Computed values

Crystal, Space group, System, observed, Method, Remark, Result
rock-salt indium monoselenide (001), -, film 8.7 angstroms in thickness, "bulk InSe (γ, R3m): band gap = 1.26 eV (single crystal, 300 K, direct)", vdW-DF-cx, -, computed energy gap 0.00 eV
V5Au, #65, -, -, DFT-HSE06, -, density of electronic states g(E) within roughly 0.4 eV on either side of the Fermi level 0.668 states/eV per atom
Ca2GaAl2 (010), #12, film 6.7 angstroms in thickness, -, HSE03, doubtful: it includes the strain energy of another functional's geometry, surface formation energy 0.89 J m-2
KZnP (11-20), #187, film 6.0 angstroms in thickness, -, r2SCAN+rVV10, -, surface formation energy 0.73 J m-2